Simulation summary

| crystal | system | method | remark | result |
|---|---|---|---|---|
| bare Cu(111) slab | C atom (bonded to 3 H and O; one of 4 alike) of intact adsorbed Si(OMe)4, surface coverage 1.14 nm⁻² | RPBE ΔSCF on r2SCAN+rVV10 geometries | its lab check passed, but had no case like this; the hole is probably overscreened in this small cell | C 1s core-level binding energy relative to E_F (calibrated against one experimental peak) 286.95 eV |
| atomic I on Ir (111) pre-dosed with MeCp at 1.9 nm⁻² | slab cell with a surface area of 1.61 nm² | RPBE//rev-vdW-DF2 | the same calculation in rev-vdW-DF2 missed its lab check on clean surfaces | energy of adsorption (negative = exothermic) -2.05 eV |